Computed values

We ran r²SCAN+rVV10//rev-vdW-DF2 on Zr–Br bond cleavage in ZrBr* on Al-terminated D0₂₃-ZrAl$_{3}$(110) (remark: this method puts whole depositions too far uphill) and found that its reaction energy (each species adsorbed separately) is 0.74 eV.
When Al(C$_{2}$H$_{5}$)I* dissociating to AlI* + C$_{2}$H$_{5}$* on Al/Cu-terminated θ-CuAl$_{2}$ (101) is calculated with rev-vdW-DF2 (remark: this method puts whole depositions too far uphill), the reaction energy (each species adsorbed separately) is 0.14 eV.
When the dissociation of adsorbed CH$_{2}$NH into adsorbed CH$_{2}$ and NH on the Al-terminated NiAl(100) surface is calculated with rev-vdW-DF2 (remark: not checked against measurements), the reaction energy (each species adsorbed separately) is -0.41 eV.
We ran optB88-vdW//rev-vdW-DF2 on the reaction H2* → 2 H* on Ir(211) precovered with 9.1 O per nm² (1.09 nm² cell) (remark: not checked against measurements; a pose with a barely broken bond is lower; an adsorbed state may be short-lived; the layer rearranges into a lower form than its reference; the layer has a lower arrangement that the search missed; the search may have missed a lower arrangement of the layer) and found that its reaction energy (each species adsorbed separately) is -0.58 eV.
We ran optB88-vdW//rev-vdW-DF2 on the elementary step CCHCHCHC* → CHCHCHC* + C* on an Mo/Si-terminated tetragonal MoSi$_{2}$(110) slab (remark: not checked against measurements) and found that its reaction energy (each species adsorbed separately) is 0.07 eV.
When the reaction Zr(MeCp)2* + H* → Zr(MeCp)* + MeCpH* on Si-terminated ZrSi2(021) (axes c < a < b) (MeCpH: 1-methylcyclopentadiene) is calculated with rev-vdW-DF2 (remark: this method puts whole depositions too far uphill), the reaction energy (each species adsorbed separately) is -0.19 eV.
We ran r²SCAN+rVV10//rev-vdW-DF2 on the reaction N2H4* → 2 NH2* on Rh(111) precovered with 1.9 (MeCp) per nm² (1.57 nm² cell) (remark: not checked against measurements; the slab's lower magnetic state isn't used) and found that its reaction energy (each species adsorbed separately) is -1.49 eV.
When the reaction H2* → 2 H* on Al-terminated RuAl(100) precovered with 20.5 H per nm² (1.07 nm² cell) is calculated with RPBE//rev-vdW-DF2 (remark: not checked against measurements), the reaction energy (each species adsorbed separately) is 0.22 eV.
When CH$_{2}$CHCHC* → CHCHCHC* + H* on the Ni/Si-terminated NiSi(010) surface (lattice parameters b < a < c) is calculated with r²SCAN+rVV10//rev-vdW-DF2 (remark: not checked against measurements; the surface itself rearranges), the reaction energy (each species adsorbed separately) is -0.16 eV.
We ran RPBE//r²SCAN+rVV10 on the etch step (*Si)Si(OH)3 + H2O(g) + NH3(g) → *SiH + NH3(g) + Si(OH)4(g) (H2O breaking the last Si-Si back bond, with NH3 as the proton's relay; once the site has reacted with 2 H2O) on Si(110), with one H on each top Si atom (1.25 nm² cell) (remark: not checked against measurements; may include the relief of strain in an etched pit) and found that its reaction energy (from the separated reactants to the separated products) is -3.36 eV, its reaction energy (from the separated reactants to the adsorbed products, before desorption) is -3.35 eV and its desorption energy of both gaseous products is -0.02 eV.
When the TiSi$_{2}$(131) surface step TiF$_{4}$(ad) → TiF$_{3}$(ad) + F(ad) (Strukturbericht C54, Si/Ti-terminated, cell edges a < b < c) is calculated with rev-vdW-DF2 (remark: this method puts whole depositions too far uphill), the reaction energy (each species adsorbed separately) is -0.86 eV.